Calculated properties

- AgGa$_5$S$_4$Se$_4$ [P$\bar{4}$2m]: DFT (PBEsol) formation energy -0.57 eV per atom
- Hf2NiAg [Fm-3m]: DFT (PBEsol) lowest optical phonon at the zone centre (negative if imaginary) 63.31 cm⁻¹
- BeHg6Se5Te2 [R3m]: DFT (PBEsol) volume 28.6 Å³ per atom
- GaAl$_2$N$_2$As [Cm]: r2SCAN meta-GGA volume 13.9 Å³ per atom
- Cs2LiGaCl6 [P-3m1]: r2SCAN meta-GGA formation energy -1.93 eV per atom
- HfPdSi [Pnma]: DFT (PBEsol) (remark: without LO-TO splitting) highest zone-center phonon frequency 369 cm⁻¹
- K$_2$SrCdCl$_6$ [Fm$\bar{3}$m]: AK13 mean electronic relative permittivity 2.245, long-wavelength refractive index (mean over directions) 1.498, birefringence (extraordinary less ordinary index) 0.000
- CsRb2Br3 [P-3m1], on the lattice of CsRb2Cl3: DFT-LDA calculated smallest direct gap 4.164 eV
- ordered KBaAs$_{0.5}$P$_{0.5}$ [P$\bar{4}$m2]: PBEsol+SOC (remark: doubtful) hole mass (harmonic mean over directions) 1.278 m_e
- ordered Cd$_{0.5}$Hg$_{0.5}$S [R3m], at 4.5 GPa: HSE06 hybrid DFT calculated smallest direct gap 1.128 eV
- ordered Si$_{0.4375}$Ge$_{0.5625}$ [P3m1], +0.8% uniaxial strain along [0001]: r2SCAN meta-GGA (remark: without LO-TO splitting) highest zone-center phonon frequency 484 cm⁻¹
- AlRhF$_6$ [R$\bar{3}$]: DFT (PBEsol) mean electron effective mass 4.60 electron masses
- ordered Hg$_{0.2}$Zn$_{0.8}$S [I$\bar{4}$], +1.6% biaxial strain in the (001) plane: DFT (PBEsol) energy relative to the unstrained cell 2.561 meV/atom, mean in-plane stress, positive in tension 1.250 GPa
- CsScS$_2$ [P6$_3$/mmc], -1.5% uniaxial strain along [1-100]: HSE06 hybrid DFT mean transverse strain 0.348 %
- Al$_5$PBi$_2$Sb$_2$ [R3m]: GAM lowest optical phonon at the zone centre (negative if imaginary) 30.88 cm⁻¹
- MgCd4Se5 [I-4]: DFT (PBEsol) volume 27.7 Å³ per atom